formula  case  method  remark  result
EtCp–SiH₃ bond cleavage in adsorbed cyclo[C(CH₂CH₃)(SiH₃)CHCHCHCH] on Si-terminated NiSi₂(111) (both fragments adsorbed)  -  harmonic transition-state theory on RPBE//rev-vdW-DF2  the reactant is unbound in this method, so this means little  lg(k_fwd/s⁻¹) at 200 °C 6.1; lg(k_fwd/s⁻¹) at 300 °C 7.4; lg(k_fwd/s⁻¹) at 400 °C 8.3
H–H bond breaking (H₂* → 2 H*) on Ru(0001) at an acac precoverage of 2.5 per nm²  1.59 nm² cell, acac: acetylacetonate  harmonic transition-state theory on RPBE//rev-vdW-DF2  -  lg(k_fwd/s⁻¹) at 200 °C 13.0; lg(k_fwd/s⁻¹) at 300 °C 13.1; lg(k_fwd/s⁻¹) at 400 °C 13.1; log10 kb (s⁻¹ per site, unit coverages) at 300 °C 8.1; log10 of the reactive uptake coefficient at 300 °C, excluding site blocking by the layer 0.0
*CHCOH → *CCOH + *H over Rh(211)  -  harmonic transition-state theory on rev-vdW-DF2  this method missed its lab check on barriers  lg(k_fwd/s⁻¹) at 200 °C 10.7; lg(k_fwd/s⁻¹) at 300 °C 11.2; lg(k_fwd/s⁻¹) at 400 °C 11.6; log10 kb (s⁻¹ per site, unit coverages) at 300 °C 8.0; log10 of the fraction of gas-phase collisions with the surface that lead to reaction at 300 °C 0.0
cyclo[CH(O)CHCHCHCHCH]* decomposition to C₆H₆* and adsorbed atomic oxygen on the (111) surface of molybdenum  -  harmonic transition-state theory on optB88-vdW//rev-vdW-DF2  the same calculation in rev-vdW-DF2 missed its lab check on barriers  lg(k_fwd/s⁻¹) at 200 °C 10.6; lg(k_fwd/s⁻¹) at 300 °C 11.0; lg(k_fwd/s⁻¹) at 400 °C 11.4; log10 kb (s⁻¹ per site, unit coverages) at 300 °C -0.4
dissociation of adsorbed SiI₃CH₃ into SiI₂CH₃* and I* on Si-terminated TaSi₂(101̄2)  -  harmonic transition-state theory on rev-vdW-DF2  this method missed its lab check on barriers  lg(k_fwd/s⁻¹) at 200 °C 9.5; lg(k_fwd/s⁻¹) at 300 °C 10.1; lg(k_fwd/s⁻¹) at 400 °C 10.4; log10 of the fraction of gas-phase collisions with the surface that lead to reaction at 300 °C -1.9
elementary step Al(CH₃)₃Br* + TaBr₄* → Al(CH₃)₂Br* + Ta(CH₃)Br₄* on Al-terminated Al₃Ta(110)  -  harmonic transition-state theory on RPBE//rev-vdW-DF2  only an estimate, as no saddle converged; further bonds break past the saddle  lg(kf/s⁻¹) at 200 °C, site-normalised, unit coverages -9.1; lg(kf/s⁻¹) at 300 °C, site-normalised, unit coverages -5.4; lg(kf/s⁻¹) at 400 °C, site-normalised, unit coverages -2.8; log10 kb (s⁻¹ per site, unit coverages) at 300 °C 1.0
reaction Ru(dmbd)(CO)3* → Ru(CH3C(CH)C(CH2)CH3)(CO)3* + H* on Ru/Si-terminated CsCl-type RuSi(110) precovered with 1.2 dmbd per nm²  1.7 nm² cell, dmbd: 2,3-dimethylbutadiene  harmonic transition-state theory on RPBE//rev-vdW-DF2  may be too fast, as any rise to the separated fragments isn't counted; the reactant is unbound in this method, so this means little  lg(k_fwd/s⁻¹) at 200 °C -4.3; lg(k_fwd/s⁻¹) at 300 °C -1.3; lg(k_fwd/s⁻¹) at 400 °C 0.8
dissociation step N₂(a) → 2 N(a) over Ir(111) with an adlayer of 3.9 NH per nm²  surface cell area 1.03 nm²  harmonic transition-state theory on r²SCAN+rVV10//rev-vdW-DF2  the same calculation in rev-vdW-DF2 missed its lab check on clean surfaces' barriers; the layer rearranges into a lower form than its reference; the barrier may be far too high, as the path may not begin at the reactant's lowest pose; counts from the reactant's rearranged layer; the top may be too high, as its layer is in a higher form than the reactant's; the search may have missed a lower arrangement of the layer  lg(k_fwd/s⁻¹) at 200 °C -19.6; lg(k_fwd/s⁻¹) at 300 °C -14.1; lg(k_fwd/s⁻¹) at 400 °C -10.2; log10 kb (s⁻¹ per site, unit coverages) at 300 °C -9.9
AlH₂(CH₃)(ads) → AlH₂(ads) + CH₃(ads) on mixed-terminated (Al/Co) CoAl(110)  -  harmonic transition-state theory on r²SCAN+rVV10//rev-vdW-DF2  the same calculation in rev-vdW-DF2 missed its lab check on barriers; no saddle, as the path falls straight to the products; the slab's lower magnetic state isn't used  lg(k_fwd/s⁻¹) at 200 °C -1.2; lg(k_fwd/s⁻¹) at 300 °C 1.0; lg(k_fwd/s⁻¹) at 400 °C 2.5; log10 kb (s⁻¹ per site, unit coverages) at 300 °C 7.5; log10 of the fraction of gas-phase collisions with the surface that lead to reaction at 300 °C 0.0
the reaction CH2NH* → CH2* + NH* on Al/Ir-terminated IrAl(110)  -  harmonic transition-state theory on RPBE//rev-vdW-DF2  -  lg(k_fwd/s⁻¹) at 200 °C 3.4; lg(k_fwd/s⁻¹) at 300 °C 5.1; lg(k_fwd/s⁻¹) at 400 °C 6.4; log10 kb (s⁻¹ per site, unit coverages) at 300 °C 5.4; log10 of the fraction of gas-phase collisions with the surface that lead to reaction at 300 °C -6.3
TiBr₄(ads) → TiBr₃(ads) + Br(ads) on TiSi₂(111) (C54 phase, Si termination, Ti precoverage 17.6 nm⁻²)  surface cell area 1.36 nm²  harmonic transition-state theory on r²SCAN+rVV10//rev-vdW-DF2  the same calculation in rev-vdW-DF2 missed its lab check on clean surfaces' barriers; the program warned about an electronic state; it may split as it lands; may include the slab's own magnetism; may be too fast, as any rise to the separated fragments isn't counted  lg(k_fwd/s⁻¹) at 200 °C 10.9; lg(k_fwd/s⁻¹) at 300 °C 11.2; lg(k_fwd/s⁻¹) at 400 °C 11.4
Hacac* → acac* + H* on the Co(0001) surface  Hacac: acetylacetone (enol), acac: acetylacetonate  harmonic transition-state theory on rev-vdW-DF2  this method missed its lab check on barriers  lg(k_fwd/s⁻¹) at 200 °C 7.6; lg(k_fwd/s⁻¹) at 300 °C 8.6; lg(k_fwd/s⁻¹) at 400 °C 9.4; log10 kb (s⁻¹ per site, unit coverages) at 300 °C 2.0; log10 of the fraction of gas-phase collisions with the surface that lead to reaction at 300 °C -0.8
reaction Nb(N(CH3)2)5* → Nb(CH3NCH2)(N(CH3)2)4* + H* on Si-terminated NbSi2(10-12)  -  harmonic transition-state theory on r²SCAN+rVV10//rev-vdW-DF2  the same calculation in rev-vdW-DF2 missed its lab check on barriers  lg(k_fwd/s⁻¹) at 200 °C 12.2; lg(k_fwd/s⁻¹) at 300 °C 12.5; lg(k_fwd/s⁻¹) at 400 °C 12.7; log10 kb (s⁻¹ per site, unit coverages) at 300 °C 6.1; log10 of the fraction of gas-phase collisions with the surface that lead to reaction at 300 °C 0.0
reaction Ti(N(CH3)2)2Cl* → Ti(N(CH3)2)2* + Cl* on Al-terminated γ-TiAl(110)  -  harmonic transition-state theory on optB88-vdW//rev-vdW-DF2  the same calculation in rev-vdW-DF2 missed its lab check on barriers  lg(k_fwd/s⁻¹) at 200 °C 7.8; lg(k_fwd/s⁻¹) at 300 °C 8.8; lg(k_fwd/s⁻¹) at 400 °C 9.4; log10 kb (s⁻¹ per site, unit coverages) at 300 °C 12.3
the reaction Zn(C2H5)* → Zn* + C2H5* on Ni(111)  -  harmonic transition-state theory on optB88-vdW//rev-vdW-DF2  the same calculation in rev-vdW-DF2 missed its lab check on barriers  lg(k_fwd/s⁻¹) at 200 °C 4.5; lg(k_fwd/s⁻¹) at 300 °C 5.8; lg(k_fwd/s⁻¹) at 400 °C 6.8; log10 kb (s⁻¹ per site, unit coverages) at 300 °C 7.3
MoO(NH₂)(OH)* → MoO(H₂O)(NH)* on the Mo/N-terminated β-Mo₂N(001) surface  -  harmonic transition-state theory on optB88-vdW//rev-vdW-DF2  the same calculation in rev-vdW-DF2 missed its lab check on barriers  lg(k_fwd/s⁻¹) at 200 °C 0.7; lg(k_fwd/s⁻¹) at 300 °C 3.0; lg(k_fwd/s⁻¹) at 400 °C 4.6; log₁₀ of the backward rate constant kb (s⁻¹) at 300 °C 8.5
detachment of CH₃ from surface-bound Cu(CH₃), with both CH₃ and Cu staying adsorbed, on Cu(111)  -  harmonic transition-state theory on RPBE//rev-vdW-DF2  -  lg(k_fwd/s⁻¹) at 200 °C 4.6; lg(k_fwd/s⁻¹) at 300 °C 5.9; lg(k_fwd/s⁻¹) at 400 °C 6.8; log10 kb (s⁻¹ per site, unit coverages) at 300 °C 11.1
loss of one H atom from adsorbed NH₂NH to the Hf/N-terminated HfN(100) surface, leaving NHNH* and H*  -  harmonic transition-state theory on r²SCAN+rVV10//rev-vdW-DF2  the same calculation in rev-vdW-DF2 missed its lab check on barriers; the program warned about an electronic state  lg(k_fwd/s⁻¹) at 200 °C 2.9; lg(k_fwd/s⁻¹) at 300 °C 4.6; lg(k_fwd/s⁻¹) at 400 °C 5.8; log10 kb (s⁻¹ per site, unit coverages) at 300 °C -1.1
the reaction CH3CHCH3* → CH3CCH3* + H* on Si-terminated tetragonal WSi2(112)  -  harmonic transition-state theory on RPBE//rev-vdW-DF2  the barrier may be too low, as DFT didn't follow the whole path  lg(k_fwd/s⁻¹) at 200 °C -6.3; lg(k_fwd/s⁻¹) at 300 °C -3.1; lg(k_fwd/s⁻¹) at 400 °C -0.8; log10 kb (s⁻¹ per site, unit coverages) at 300 °C 3.1
the reaction Al(CH3CH(CH2)CH3)(acac)* → Al(acac)* + CH3CH(CH2)CH3* on Al/Sc-terminated Al3Sc(111)  acac: acetylacetonate  harmonic transition-state theory on optB88-vdW//rev-vdW-DF2  the same calculation in rev-vdW-DF2 missed its lab check on barriers  lg(k_fwd/s⁻¹) at 200 °C 0.9; lg(k_fwd/s⁻¹) at 300 °C 3.1; lg(k_fwd/s⁻¹) at 400 °C 4.7; log10 kb (s⁻¹ per site, unit coverages) at 300 °C 7.5
conversion of surface-bound Al(CH₃)₂ and WOCl₄ into surface-bound Al(CH₃)₂Cl and WOCl₃ on W(110)  -  harmonic transition-state theory on RPBE//rev-vdW-DF2  the saddle is only one stage's, and another may be higher; the barrier may be too low, as DFT didn't follow the whole path; DFT didn't follow the whole path  lg(kf/s⁻¹) at 200 °C, site-normalised, unit coverages 6.5; lg(kf/s⁻¹) at 300 °C, site-normalised, unit coverages 7.3; lg(kf/s⁻¹) at 400 °C, site-normalised, unit coverages 7.9; log10 kb (s⁻¹ per site, unit coverages) at 300 °C -2.0
elementary step Al(CH₃)₂* + * → Al(CH₃)* + CH₃* on Al-terminated Al₃Ti(110)  -  harmonic transition-state theory on RPBE//rev-vdW-DF2  no saddle, as the path falls straight to the products  lg(k_fwd/s⁻¹) at 200 °C 11.8; lg(k_fwd/s⁻¹) at 300 °C 11.9; lg(k_fwd/s⁻¹) at 400 °C 12.0; log10 kb (s⁻¹ per site, unit coverages) at 300 °C 10.5
reaction SiCH3* → CH3* + Si* on Si-terminated hexagonal MoSi2(10-11)  -  harmonic transition-state theory on r²SCAN+rVV10//rev-vdW-DF2  the same calculation in rev-vdW-DF2 missed its lab check on barriers  lg(k_fwd/s⁻¹) at 200 °C -4.9; lg(k_fwd/s⁻¹) at 300 °C -1.9; lg(k_fwd/s⁻¹) at 400 °C 0.2; log10 kb (s⁻¹ per site, unit coverages) at 300 °C -1.4